Calculated properties

free-standing ZrO₂ slab (parent phase: polar orthorhombic Pca21, orientation: (011), cation layers: 8), polar axis c, with 5 H2O taken up on each face per 38 Å² cell; r²SCAN+rVV10 (remark: not checked against measurements); avg. O bond length (O CN = 3, positive polar face): 2.09 Å; mean Bader charge q_B of μ_3-O at the surface on the positive side of the polarization: -1.31 e; average length of the bond from OH to its 1 coordinating metal ion at the positive polar termination: 2.13 Å; average Bader charge q_B of OH attached to 1 cation on the positively polarised face: -0.69 e; mean distance from OH to its 2 neighboring cations at the surface with positive polarization charge: 2.18 Å; mean net charge from Bader analysis of OH with 2 cation neighbours on the polarisation's positive face: -0.71 e
the gas-phase dissociative electron attachment e⁻ + IrCl(PF3)2 → Ir(PF3)2⁻ + Cl; r²SCAN-D4//ωB97X-D3(BJ) (remark: not checked against measurements); 0 K thermochemical limit for the reaction: 1.86 eV
α-quartz silica (P3₂21, trigonal), (V_{O} + F_{O}) complex, in its lowest form at each charge; HSE06 (remark: not checked against measurements); lowest eigenvalue of the elastic dipole tensor in charge state +1, with the Fermi level at the VBM (positive for lattice expansion): -10.5 eV; intermediate principal double-force moment of the defect (elastic dipole, positive = expansive), charge +1, Fermi level at the top of the valence band: -0.9 eV; highest principal component of the elastic dipole tensor, P_max (charge state +1, Fermi level at the valence band maximum, positive for expansion of the host): 1.6 eV
free-standing HfO₂ slab (parent phase: polar orthorhombic Pca21, orientation: (101), cation layers: 8), polar axis c, with 2 × (OH⁻ added on the positive face and H⁺ added on the negative face) per 36 Å² cell; HSE06 on r²SCAN+rVV10 geometries (remark: not checked against measurements; sensitive to the arrangement of H; the k-mesh can miss a band edge); ionization potential (IP) on the positive-polarization side: 5.86 eV; ionization energy of the negative polar surface: 5.86 eV; electron affinity of the positive polar surface: 1.25 eV; electron affinity (EA) on the face with negative polarisation charge: 1.25 eV; calculated energy gap (counting any surface states): 4.61 eV
free-standing (0001) film of 4 cation layers cut from hexagonal (P-3m1) La2O3, indexed on a 3.9 × 3.9 × 6.1 Å cell, at +2% biaxial strain, bare; r²SCAN+rVV10 (remark: not checked against measurements); average metal–oxygen bond distance for surface O bonded to 3 cations: 2.38 Å; ⟨q_Bader⟩ of surface O_3c: -1.38 e
Σ65 (810)[001] symmetric tilt grain boundary in diamond-cubic Si; r²SCAN (remark: not checked against measurements); grain boundary energy: 0.723 J/m2; V_exc/A: 0.10 Å
Si₀.₅Ge₀.₅(100)-(2×1):H (one H per dimer atom), etch step (*Si)2SiF2 + HF(g) → (*Si)SiF3 + *SiH (HF breaking the Si-Si back bond; once the site has reacted with 1 HF), at the Si that starts bonded to F at 1.60, F at 1.61, Si at 2.34 and Si at 2.35 Å, whose 2.35 Å bond breaks, 1.22 nm² cell; rev-vdW-DF2//r²SCAN+rVV10 (remark: r2SCAN+rVV10 missed its lab check on barriers; a lower path may exist; one random arrangement of the alloy); intrinsic activation barrier (referenced to the adsorbed reactants): 1.52 eV; E_TS (relative to separated reactants): 1.25 eV; activation energy of the reverse reaction: 2.35 eV
InP (indium phosphide) (F-43m, cubic), in uniaxial strain normal to (100), lateral lattice held; r²SCAN; volume strain ε_V in tension at ε = 36%: 36.0 %; volume strain ε_V in tension at ε = 39%: 39.0 %; volume strain ε_V in tension at ε = 42%: 42.0 %; volume strain ε_V in tension at ε = 45%: 45.0 %
layered hexagonal (held flat) AlN with Sc on 41.7% of the cation sites, clamped to the wurtzite phase's (0001) plane at -1% biaxial strain, one quasi-random Al28Sc20N48 cell; HSE06 on r²SCAN+rVV10 geometries (remark: not checked against measurements); valence band offset (this phase's VBM minus the wurtzite film's, aligned on the anions): 1.52 eV; CBM relative to the wurtzite film's CBM (anion-aligned): -0.86 eV
Ru(0001), with a quarter layer of O in hcp hollows (2×2), surface Ru atom (bonded to 9 Ru, and to O of the adsorbate; 1.2 Å below the adsorbate-free surface's top heavy atom) beside intact adsorbed CO2, coverage 0.99 per nm²; PBEsol ΔSCF on r²SCAN+rVV10 geometries; binding energy E_b of the ruthenium 3d5/2 level with respect to the Fermi energy after calibration to one experimental line: 279.64 eV; Ru 3d5/2 core-level shift with respect to the substrate line: -0.35 eV
H_i in a-In-Ga-Zn-O (In:Ga:Zn = 1:1:4), mean over O sites bonded to 1 In + 3 Zn; r²SCAN (remark: a learned potential made the glass; not checked against measurements); ΔE vs the average O site for the +1 charge state: -0.08 eV
monoclinic (P21/c) ZrO2 with Sb on 18.8% of the cation sites and compensating vacancies on 4.69% of the O sites, stress-free, one quasi-random Zr26Sb6O61 cell; PBEsol (remark: not checked against measurements); smallest pseudocubic lattice constant: 5.187 Å; intermediate pseudocubic lattice constant: 5.209 Å; largest pseudocubic lattice parameter: 5.396 Å
zinc-blende aluminum phosphide (F-43m, cubic), N_{P}, neutral, 1e20 defects/cm³; r²SCAN + T-matrix and Boltzmann transport (remark: this method missed its lab check); lattice thermal conductivity reduction at 300 K: 33 %; increase in thermal resistivity at 300 K: 4.6 m K/kW
gas-phase dissociative electron attachment e⁻ + SiMe(NCO) → Si(NCO) + CH3⁻; r²SCAN-D4//ωB97X-D3(BJ) (remark: not checked against measurements); 0 K thermochemical limit for the reaction: 2.99 eV
CHCH(O)CHC adsorbed on the Ir (111) facet; rev-vdW-DF2; nearest-neighbour C_ads–Ir_surf distance: 1.99 Å; nearest-neighbour O_ads–Ir_surf distance: 1.98 Å; maximum C-C bond length within the adsorbate: 1.56 Å; longest carbon-hydrogen bond length in the adsorbate: 1.11 Å; carbon–oxygen bond length in the adsorbate: 1.40 Å
amorphous In-Ga-Zn oxide (In:Ga:Zn = 4:1:1), In atom (bonded to 6 O at 2.11 to 2.46 Å), defect-free, quenched sample 3; LAK on r²SCAN geometries (remark: such values missed their lab check, which had only other elements; a learned potential made the glass); C_Q(¹¹⁵In): 261 MHz
HgSnSr (P6₃mc, hexagonal), r2SCAN structure; PBEsol + Boltzmann transport with a constant mean free path (remark: not checked against measurements); transverse ordinary magnetoresistance Δρ/ρ_0 (three-axis mean, B × mean free path = 100 T·nm): 5.9 %; transverse ordinary magnetoresistance Δρ/ρ_0 (three-axis mean, B × mean free path = 1000 T·nm): 170 %; three-axis-averaged longitudinal orbital magnetoresistance at Bλ = 100 T·nm: 2.1 %; three-axis-averaged longitudinal orbital magnetoresistance at Bλ = 1000 T·nm: 24 %
gaseous SeEtCl⁻, doublet, anion of: chloro(ethyl)selenium; ωB97X-D3(BJ); Se partial atomic charge (Hirshfeld): -0.23 e; total Hirshfeld charge of the C₂H₅ ligand: -0.18 e; Cl partial atomic charge (Hirshfeld): -0.59 e; Hirshfeld spin on Se: 0.70; spin population (Hirshfeld) of the ethyl fragment: 0.05; Hirshfeld spin on Cl: 0.25
fluorinated α-Al₂O₃ (0001) surface with an F coverage of 15.3 nm⁻², reaction Al* + 3 F* + 2 Ga(NMe2)3(g) → Al vacancy + AlF(NMe2)2(g) + 2 GaF(NMe2)2(g) at a top Al atom (originally bonded to 3 O and 3 F), 1.37 nm² cell; rev-vdW-DF2//r²SCAN+rVV10 (remark: r2SCAN+rVV10 missed its lab check on which materials etch); net reaction energy per atom removed: 4.53 eV
(0001) face of wurtzite-structure ZnO after hydroxylation, carrying 5.6 OH bridges per nm², adsorbed product of the step OH* + MeSO3H → O3SMe* + H2O, coverage 0.92 per nm²; r²SCAN on r²SCAN+rVV10 geometries (remark: the slab has an unscreened polarization field; the product may have lower forms); vacuum-level shift upon adsorption (vs. the adsorbate-free surface): 0.38 eV
reduced-density amorphous InGaZnO₄ (ρ = 5.24 g cm⁻³), Zn atom (bonded to 4 O; 3.51 Å from the defect) at interstitial H (charge -1; as H on metal; nearest metals Zn at 1.6 Å, Zn at 2.6 Å, Ga at 2.7 Å, Zn at 3.1 Å and In at 3.1 Å); HSE06 on r²SCAN geometries (remark: such values missed their lab check; a learned potential made the glass; usually not the lowest form at this charge); electric quadrupole interaction constant C_Q(⁶⁷Zn): 25.9 MHz
F-adsorbed Ge(100) (θ = 12.5 F/nm², clean starting surface: p(2×2), buckled dimers), 1.28 nm² cell; r²SCAN+rVV10 (remark: a rebuilt layer, which a real surface needn't reach); ⟨q_Bader⟩, added F, CN_Ge = 2: -0.79 e; mean F-Ge bond length for added F bonded to 2 Ge: 2.001 Å
B-doped wurtzite GaN with B on 16.7% of cation sites, stress-free, one quasi-random Ga40B8N48 cell, single domain; PBEsol (remark: not checked against measurements; functionals disagree widely); piezoelectric stress coefficient e33: -0.34 C/m²
α-In₂Se₃-structured Ga₂Se₃ single layer, in a form with sixfold metals and the middle anion moved towards a lower metal, on its own relaxed lattice; r²SCAN+rVV10 (remark: not checked against measurements); ΔE_tot w.r.t. the polar polymorph: 0.64 meV per 5-atom cell
gaseous StBu, name: tert-butanethiyl radical; CCSD(T)//ωB97X-D3(BJ); AEA: 2.07 eV
wurtzite GaN (P63mc), interstitial N, charge -1, atom: N with 1 N at 1.45 Å and 2 Ga at 1.82 Å, bonded to the defect's own N; r²SCAN; net Bader charge on N in the ground state: -1.12 e; change in N Bader charge relative to the perfect crystal: 0.49 e
CH₃CCC(CH₃)O adsorbed on the Mo (110) facet; detailed balance with unit sticking on optB88-vdW//rev-vdW-DF2 (remark: the same calculation in rev-vdW-DF2 missed its lab check on binding energies); log10 of the rate constant for desorption in s⁻¹ at 200 °C: -30.8; log10 of the rate constant for desorption in s⁻¹ at 300 °C: -21.9; log10 of the rate constant for desorption in s⁻¹ at 400 °C: -15.7
Si-terminated fluorite CoSi2(111) roughened by 0.5 monolayer of its own atoms on random lattice sites, mean of 2 samples, cut with its top layer 0.77 Å above the next (Co) layer, 147 Å² surface cell; r²SCAN + Boltzmann transport (remark: this method missed its lab check on pure metals; a lower electronic state was found but not used); 1 - p (0 for a specular surface): 0.790; surface-scattering contribution to the resistivity–thickness product per surface, thick-film limit: 14.91 μΩ cm nm
Nb(OEt)5 adsorbed on bare Cu(111), coverage 0.67 per nm², intact; rev-vdW-DF2 (remark: the same calculation in r2SCAN+rVV10 missed its lab check; counts from the monomer, though the vapour can be largely dimers); ΔE_ads (negative means binding): -1.28 eV
N on O's site in amorphous In-Ga-Zn oxide (In:Ga:Zn = 2:1:3), at an O site originally bonded to Ga at 1.86 Å, Zn at 1.95 Å, Ga at 1.95 Å, Fermi level at the conduction band minimum, against ½N2 and ½O2; HISS (remark: a learned potential made the glass; not checked against measurements, and a related check on crystals missed; one site in one model); defect formation energy, q = +1: 5.49 eV; defect formation energy, q = -1: 3.39 eV
Al_Ga+H near the a-SiO₂/a-InGaZnO₄ interface (model 2), 2.3 Å into the amorphous InGaZnO4 from interface 1; HISS (remark: one site in one model; shallow levels aren't counted); charge state stable throughout the band gap of amorphous InGaZnO₄: 1 e
L12 GaPt₃, r2SCAN structure; r²SCAN (remark: the lattice has imaginary phonons at 295 K in one or more functionals); ballistic conductance per unit area across the (001) plane: 0.678 ×10¹⁵ S/m²; ballistic conductance per unit area across the (110) plane: 0.655 ×10¹⁵ S/m²; ballistic conductance per unit area across the (111) plane: 0.673 ×10¹⁵ S/m²